Calculated properties

Within HSE06, a neutral Sn vacancy in ordered PbSnS0.5Se1.5 [R-3m, No. 166] (32-atom cell) is found to have a computed electronic gap between occupied and empty levels of 0.135 eV. Within r²SCAN, SnZnAsSb [I2_12_12_1, No. 24] is found to have a computed electronic gap between occupied and empty levels of 0.000 eV. Within RS-DDH, a neutral Bi vacancy in BiSBr [P21/m] (24-atom cell) is found to have a computed electronic gap between occupied and empty levels of 1.068 eV, a total magnetization of the cell of 1 μB and a max. atomic spin moment ms of 0.247 μB. Within r²SCAN+D4, zinc-blende InN is found to have a computed electronic gap between occupied and empty levels of 0.000 eV.